DFT results

[PBEsol] Y2Pt (space group Pnma): average volume per atom = 24.3 Å³/atom
[r²SCAN] Cs2CaCl2I2 (space group I4/mmm): harmonic mean of the directional hole effective masses = 1.301 m_0
[LDA] CsKCdSn (space group Amm2), neutral K vacancy defect, 32-atom cell, μi = μi(pure element) (remark: doubtful: it includes the strain energy of another functional's geometry): defect formation energy = 0.99 eV
[PBEsol] Ag2HgGeS4 (space group I-42m), Se-on-S substitution, 1/16 substitution: energy of substitution = 0.17 eV
[PET-OMat-S (machine-learned potential)] Mo8IrRuPt4Ni2 (space group Imm2): bulk modulus B0 = 255 GPa
[PBEsol] Fe3Pt (space group I4/mmm), (100) surface, 3.7 Å film: mean nearest-neighbour distance = 2.484 angstrom, geometric slab thickness excluding atomic radii = 2.044 angstrom, smallest interatomic separation = 2.435 angstrom
[r²SCAN] Y2Co12P7 (space group P-6), Sc substituting for Y (15-fold site), 1 in 4: D(E) averaged from about 0.4 eV below to about 0.4 eV above EF = 0.435 states/eV per atom, spin polarization ratio near the Fermi energy = 11.28 %, largest atomic spin magnetic moment = 1.442 Bohr magnetons
[HSE06] InSnI3(0001) slab (space group R-3), thickness t = 7.8 Å: mean nearest-neighbour distance = 3.228 angstrom, geometric slab thickness excluding atomic radii = 6.186 angstrom, smallest interatomic separation = 3.216 angstrom
[LDA] MgPbSnSe3(11-20) slab (space group P3m1), thickness t = 4.1 Å: EA = 3.35 eV
[HSE06] Rh5CoAl4, (110)-cut slab, ~8 Å thick: calculated Eg = 0.00 eV
[PBEsol] RhAs (rhodium monoarsenide) (space group Pnma): enthalpy of formation = -0.49 eV/atom
[r²SCAN] Ba2IrO3(010) slab (space group Immm), thickness t = 4.0 Å: surface energy σ = 0.84 J m⁻²
[HSE06] MgAu2Bi (space group P4/mmm), (110) surface, 4.8 Å film: work function = 3.84 eV
[HSE06] CdHg4SeTe4(010) slab (space group Imm2), thickness t = 9.1 Å: EA = 4.17 eV
[MS0] Cs3CdCl5 (space group I4/mcm), neutral Cs interstitial, 36-atom cell: calculated largest energy gap near the Fermi level = 2.880 eV, calculated E_LUMO − E_HOMO = 0.802 eV
[PBEsol] Na2MnGeO4 (space group Pc), Sb-on-Mn substitution, 1/4 substitution (remark: doubtful: the moment doesn't fit the electron count, so bands are partly filled on this k-mesh): calculated largest energy gap near the Fermi level = 1.151 eV, calculated E_LUMO − E_HOMO = 0.000 eV